Within r2SCAN ΔSCF on r2SCAN+rVV10 geometries, a surface Ir atom (bonded to 9 Ir, and to N of the adsorbate; 0.1 Å above the adsorbate-free surface's top heavy atom) beside intact adsorbed HNEtMe on bare Ir(111) (coverage 0.98 per nm²) (remark: its lab check passed, but had no case like this) is found to have an Ir 4f7/2 core-level binding energy (CLBE, Fermi-level reference, aligned to one measured peak) of 60.67 eV, an Ir 4f7/2 core-level shift with respect to the substrate line of -0.13 eV, an Ir 4f7/2 XPS shift due to initial-state effects, measured from the substrate's own peak of -0.23 eV and an Ir 4f7/2 final-state shift vs. the substrate line of 0.10 eV.